DFT results

crystal	space group	theory	calculated band-gap energy [eV]
AgC2O2	P21/c, #14	r2SCAN+rVV10	1.6